Computed values

| Crystal | Space group | Functional | Result |
|---|---|---|---|
| Rb2PaI5F | I4mm | r²SCAN+rVV10 | E_hull 68 meV per atom; atomisation energy per atom 3.64 eV atom⁻¹; crystallographic density D_x 4.52 g cm⁻³; formation energy per atom including spin-orbit coupling -1.779 eV atom⁻¹ |
| K2Pb(SeO3)2 | R-3m | r2SCAN meta-GGA | principal component of the electric field gradient at the potassium site 0.50 ×10²¹ V/m²; η_Q(K) 0.00; abs(C_Q) for K 0.735 MHz; highest ν_NQR(K) 0.368 MHz; principal component of the electric field gradient at the lead site -7.37 ×10²¹ V/m²; η_Q(Pb) 0.00 |
| TiW4Si10 | I4/mmm | r2SCAN meta-GGA | lightness (L*) 73; redness (a*) -1; CIELAB yellow-blue coordinate b* -4; C* value in CIELAB color space 4 |
| Mg2Au2Zn | Immm | r2SCAN meta-GGA | C11 141 GPa; C12 111 GPa; C13 49.8 GPa; C22 142 GPa; C23 56.2 GPa; C33 102 GPa |
| CrP2O8 | C2/c | r2SCAN meta-GGA | Cr 3d orbital occupancy per atom 3.9; centre of gravity of the occupied Cr 3d states with respect to the top of the valence band -3.33 eV; P 3p orbital occupancy per atom 1.0; centre of gravity of the occupied P 3p states with respect to the top of the valence band -5.86 eV; O 2p orbital occupancy per atom 4.8; centre of gravity of the occupied O 2p states with respect to the top of the valence band -3.77 eV |
| Hf2Ni9Sn | P4/mmm | r2SCAN meta-GGA | volume-specific absorption cross-section σ_abs/V of a small sphere in H₂O (400–700 nm) 12 μm²/μm³; volume-specific absorption cross-section σ_abs/V of a small sphere in H₂O (700–1350 nm) 2.4 μm²/μm³ |
| Mg4IrPd3 | P4/mmm | r2SCAN meta-GGA | formation enthalpy -0.6 eV atom⁻¹ |
| Cs2PaSI5 | I4mm | r²SCAN+rVV10 | mean Cs Bader volume 41.0 Å^3; mean Pa Bader volume 20.5 Å^3; mean S Bader volume 40.4 Å^3; mean I Bader volume 49.7 Å^3 |
| La4Si2Sb | I-42d | r2SCAN meta-GGA | mean La Bader volume 25.1 Å^3; mean Si Bader volume 35.8 Å^3; mean Sb Bader volume 40.9 Å^3 |
| Tl2PbThSe4 | P2/m | r²SCAN shifted to the HSE06 gap + SOC | refractive index at 589 nm in a direction 33° from the a axis 3.63; refractive index n_b at 589 nm 3.74; principal index of refraction at λ = 589 nm with vibration direction 51° from c 3.77 |
| Sr2ThS4 | Pbam | r²SCAN+rVV10 shifted to the HSE06 gap | photon energy hν at the 1 per micron onset of direct absorption 3.84 eV; calculated onset energy in excess of the band gap E_g 0.35 eV; photon energy hν at the 10 per micron onset of direct absorption 4.34 eV; direct optical absorption coefficient α at λ = 589 nm 0.00 per μm; ideal solar conversion efficiency of a 0.5 micron thick PV cell without phonon-assisted absorption 0.3 % |
| SrCa2LaS4 | P2/m | r2SCAN meta-GGA | volume-specific absorption cross-section σ_abs/V of a small sphere in H₂O (400–700 nm) 3.4 μm²/μm³; volume-specific absorption cross-section σ_abs/V of a small sphere in H₂O (700–1350 nm) 24 μm²/μm³ |